Formula & Space group & Functional & Lowest q = 0 optical phonon frequency ν_opt (minus sign if imaginary) [cm^-1] \\
\hline
Pb2HgS2Te & P3m1, no. 156 & PBE & 25.73 \\